Computed values

crystal; case; functional; remark; thermochemical threshold energy at 0 K [eV]
dissociative ionization of gaseous GeHF2Cl into GeF2Cl + H⁺ + 2 e⁻ by electron impact; -; CCSD(T)//ωB97X-D3(BJ); not checked against measurements; 17.20
gas-phase dissociative ionization e⁻ + BH2Ph → BHPh⁺ + H + 2 e⁻; -; PBE0-D3(BJ)//ωB97X-D3(BJ); not checked against measurements; 10.86
gas-phase dissociative ionization e⁻ + GaCl2(dmp) → GaCl(dmp)⁺ + Cl + 2 e⁻; dmp: 3-dimethylaminopropyl; ωB97M-V//ωB97X-D3(BJ); not checked against measurements; 10.22
gas-phase dissociative electron attachment e⁻ + Al(MeCp) → Al + MeCp⁻; -; r2SCAN-D4//ωB97X-D3(BJ); not checked against measurements; 2.29
gas-phase DEA reaction SnHBr + e⁻ → SnH + Br⁻; -; ωB97M-V//ωB97X-D3(BJ); not checked against measurements; -0.01
gas-phase dissociative electron attachment e⁻ + Zr(NH2)2(NMe2) → Zr(NH2)2⁻ + NMe2; -; CCSD(T)//ωB97X-D3(BJ); not checked against measurements; 3.49
the gas-phase dissociative electron attachment e⁻ + GaMe2(iPr) → GaMe2 + iPr⁻; -; B2GP-PLYP-D3(BJ)//ωB97X-D3(BJ); not checked against measurements; 3.15
the gas-phase dissociative ionization e⁻ + HfHCl3 → HfHCl2 + Cl⁺ + 2 e⁻; -; B2GP-PLYP-D3(BJ)//ωB97X-D3(BJ); not checked against measurements; 18.31